Calculated properties

DFT (r2SCAN) gives GeMoO₄ in No. 2 a modulus of elasticity in shear of 140 GPa and a Young modulus of 353 GPa.
DFT (r2SCAN) gives InReO₄ in No. 109 (remark: not an altermagnet) a spin polarisation of the current along its most favourable direction of 0.00 %, a maximal altermagnetic spin-splitting energy of 0.00 eV and an average altermagnetic spin splitting of 0.000 eV.
r2SCAN+rVV10 predicts that Zn₃SnO₅ in No. 51 has a magnetic moment per atom of 0.0 μB/atom.
r2SCAN+rVV10 gives La₂WO₅(O₂) in No. 1 an average volume per atom of 14 Å^3/atom.
DD-RSH-CAM predicts that AlPO₄ in No. 80 has a calculated energy by which the lowest direct gap exceeds the band gap with the DD-RSH-CAM functional of 0.48 eV.
DFT (r2SCAN) gives NiCuAg₃ in No. 57 a mass density of 10.00 g/cm^3, an energy relative to competing phases of 25 meV atom⁻¹, a cohesive energy of 3.41 eV/atom and an electronic DOS g(EF) of 0.49 per eV per atom.
r2SCAN+rVV10 gives ZrRuP₂ in No. 8 a magnetic moment per atom of 0.0 μB/atom.
r2SCAN+rVV10 predicts that InHfPSe₆ in No. 182 has a mass density of 5.53 g/cm^3, an energy relative to competing phases of 200 meV atom⁻¹, a cohesive energy of 3.79 eV/atom and an electronic DOS g(EF) of 0.01 per eV per atom.
r2SCAN+rVV10 predicts that PtGaTaTe₅ in No. 11 has a ΔHf of -0.4 eV/atom.
DFT (r2SCAN) gives Al₃RhO₆ in No. 146 a modulus of elasticity in shear of 138 GPa and a Young modulus of 349 GPa.
DFT (r2SCAN) gives BOF in No. 62 an average volume per atom of 11 Å^3/atom.
DFT (PBEsol) predicts that the (311) surface of NaBaTaReO6 in F-43m has a specific surface energy of 1.4 J/m^2.
DFT (r2SCAN) gives Ti₃Cr₂Ga₃O in No. 193 a largest local moment of 2.74 Bohr magnetons, a volume magnetization μ0M of 0.00 T, a spin polarization ratio at the Fermi energy (absolute value) of 0.00 % and an energy of the lowest non-ferromagnetic order relative to the ferromagnetic state of -396 meV per magnetic atom.
DFT (r2SCAN) predicts that Mn₂NiGa in No. 139 has a bulk modulus B0 of 118 GPa.
DFT (r2SCAN) predicts that SrVO3F in R3 has a mass density of 3.94 g/cm^3, an energy relative to competing phases of 12 meV atom⁻¹ and a cohesive energy of 5.81 eV/atom.
r2SCAN+DMFT at 600 K with a fixed double counting, paramagnetic gives Heusler Pd₂TiSn (double counting: fixed, bands: r2scan, kelvin: 600) a paramagnetic DMFT band gap of 0.0 eV, a DMFT mass enhancement of 1.22, a DMFT electronic specific heat coefficient per formula unit of 5.7 mJ/(mol K²), a max. long-lived local moment mz (DMFT, PM phase) of 0.21 Bohr magnetons and a largest single-axis instantaneous local moment from dynamical mean-field theory of 1.59 Bohr magnetons.